First-principles data

When aluminum-site silicon (site 1 of 2) in AlGaInP3 (P3m1) (substitution level 1/6) is calculated with DFT (LDA), the substitution energy E_sub is 1.8 eV.

We ran r²SCAN+D4 on the (10-10) facet of hexagonal CdTe (8.1 Å thin film) and found that its specific surface energy is 0.3 J/m².

When gallium-site zinc in GaInO3 (R3c) (12.5% Zn doping) is calculated with r²SCAN+D3(BJ), the total magnetic moment per cell is 1 μ_B and the maximum spin magnetic moment on a single atom is 0.110 μ_B.

We ran WC on Zn3Si2GeN6 (C2/m) (remark: doubtful) and found that its electron effective mass is 0.41 m_e.

When the (0001) facet of MgSiO3 ilmenite (4.6 Å thin film) is calculated with DFT-r2SCAN, the specific surface energy is 1.3 J/m².

We ran SevenNet-0 (machine-learned potential) on CrMoW2C4 (Pmm2) and found that its bulk modulus K is 317 GPa.

When the (11-20) facet of ordered Cd0.5Zn0.5S (R3m) (5.9 Å thin film) is calculated with MACE-MPA-0 (machine-learned potential), the specific surface energy is 0.4 J/m².

When germanium-site silicon in C38-type AlMnGe (25% Si doping) is calculated with DFT (LDA), the mean density of states in a window of roughly ±0.4 eV centred on E_F is 0.590 states/eV per atom, the electron spin polarization in an energy window around E_F is -33.33 %, the total magnetic moment per cell is 7.598 μ_B and the maximum spin magnetic moment on a single atom is 1.860 μ_B.

When ordered Hf0.8Zr0.2S2 (C2/m) is calculated with DFT (LDA) (remark: doubtful: it includes the strain energy of another functional's geometry), the ΔE_f is -1.8 eV per atom.

We ran DFT-PBE on Sb substituting for As in lautite (CuAsS) (Pnma) (1 in 8) and found that its mean density of states in a window of roughly ±0.4 eV centred on E_F is 0.103 states/eV per atom.

When FeNi3 (Fm-3m) is calculated with PET-OMat-S (machine-learned potential) (remark: doubtful: the cell and its end members may not have kept one structure), the ΔH_mix from the Im-3m end members Fe and Ni is -32.56 meV/atom.

We ran DFT-r2SCAN on Ag substituting for Cu (site 1 of 3) in AuCuSn2 (P312) (11.1% Ag) and found that its a-axis lattice constant is 7.371 Å, its lattice parameter c is 5.369 Å, its avg. dopant–NN distance (8 neighbors) is 2.867 Å and its relative variation of the volume per atom is 1.132 %.

When the (100) facet of Al2GaP2N (Imm2) (9.0 Å thin film) is calculated with AM05, the CBM depth below vacuum is 4.2 eV.

We ran PW91 on the neutral hydrogen vacancy in CaCsH3 (R-3m) (biaxial ε_∥ = -1%, (111) plane in the ordered lattice's basis, cell size 45 atoms) (remark: doubtful) and found that its total magnetic moment per cell is 0.000 μ_B and its maximum spin magnetic moment on a single atom is 0.000 μ_B.

When the (110) facet of Ge2N2O (Imm2) (5.9 Å thin film) is calculated with DFT-PBE, the CBM depth below vacuum is 5.0 eV.

When indium-site cadmium in ordered In0.5Ga0.5AlO3 (R3) (substitution level 1/4) is calculated with PBE+D3, the total magnetic moment per cell is 1 μ_B and the maximum spin magnetic moment on a single atom is 0.122 μ_B.

We ran MACE-MPA-0 (machine-learned potential) on the (110) facet of NiIrSi2 (Pmm2) (4.5 Å thin film) and found that its specific surface energy is 1.1 J/m².

When the (001) facet of VO2(B) (C2/m) (18.5 Å thin film) is calculated with r²SCAN+D3(BJ)-ATM, the E_vac − E_F is 5.1 eV. Measurements on VO2 (P21/c) find a work function of 4.81 eV.

When Be2CdZnSe4 (Cm) is calculated with DFT-r2SCAN, the electron effective mass is 0.19 m_e.

When the (010) facet of Te2GeO6 (P2_1/c) (6.9 Å thin film) is calculated with PET-OMAD-S (machine-learned potential), the specific surface energy is 0.4 J/m².

We ran DFT-PBE on the (11-20) facet of AuLuGe (P6_3mc) (6.7 Å thin film) and found that its mean density of states in a window of roughly ±0.2 eV centred on E_F is 0.606 states/eV per atom.

When ZnSn5O6 (Pmm2) is calculated with vdW-DF (remark: doubtful: it includes the strain energy of another functional's geometry), the ΔE_f is -1.3 eV per atom.

When the (11-20) facet of AlScYN3 (P3m1) (8.0 Å thin film) is calculated with DFT-PBE, the theoretical energy gap is 0.8 eV.

We ran PET-OMat-S+D3(BJ) (machine-learned potential) on InScYN3 (C2/m) and found that its G_VRH is 105.2 GPa, its modulus of elasticity (Hill average) is 261.5 GPa and its ν_VRH is 0.243.